crystal, space group, case, experiment, theory, remark, result
LaAsO4, I41/amd, -2% (001) biaxial strain, -, HSE06, -, "calculated smallest direct gap 6.199 eV; mean in-plane stress, positive in tension -3.718 GPa"
La3Au3Bi4, I-43d, at 0.5 GPa, -, PBEsol, -, calculated smallest direct gap 0.462 eV
CaBa4Te5, R-3m, -1.5% (0001) biaxial strain, -, r2SCAN, -, calculated smallest direct gap 2.314 eV
CSe2, P42/mnm, at 0.5 GPa, -, B1WC, -, calculated smallest direct gap 3.141 eV
layered perovskite Nb2Sr2O7, Cmc21, "uniaxially strained by -3% along [100], zero transverse strain", "unstrained Nb2Sr2O7 (layered perovskite, Cmc21): band gap = 3.9 eV", TM, -, calculated smallest direct gap 3.233 eV
beta-KrF2, -, under 2 GPa pressure, -, DD-r2SCANH, -, calculated smallest direct gap 7.877 eV
Na2KAsO4, I-42m, -, -, HSE12s, -, calculated smallest direct gap 6.001 eV
1T-HfS2, P-3m1, -, -, rev-vdW-DF2, -, calculated smallest direct gap 1.786 eV
C4H4As8, P21/c, under 16 GPa pressure, -, HSE06, "doubtful: the k-points may have missed a band edge, or a crossing of bands", calculated smallest direct gap 0.362 eV
HgCd3S4, R3m, +3% (11-20) biaxial strain, -, TM, -, calculated smallest direct gap 0.430 eV
SnF4, C2/c, -, -, B3LYP, -, calculated smallest direct gap 5.066 eV
Sc2CaO4, Pnma, under 5 GPa pressure, -, ωB97X, -, calculated smallest direct gap 10.48 eV
CaRbSbI6, P312, -, -, HSE06, -, calculated smallest direct gap 3.287 eV; shear modulus (Hill average) 3.43 GPa; Young's modulus (Hill average) 9.06 GPa; elastic constant C11 18.29 GPa; elastic constant C12 9.63 GPa; elastic constant C13 6.06 GPa
AlGa4InP6, Pmm2, -, -, HSE06, -, calculated smallest direct gap 2.255 eV; hole mass (harmonic mean over directions) 0.271 m_e
AlAgTe2, Pna21, -, "AlAgTe2 (chalcopyrite, I-42d): band gap = 2.27 eV (direct)", DD-RSH-CAM, -, calculated smallest direct gap 2.431 eV
P2SSe2, C2/m, under 0.5 GPa pressure, -, HSE06+D3(BJ), -, calculated smallest direct gap 0.969 eV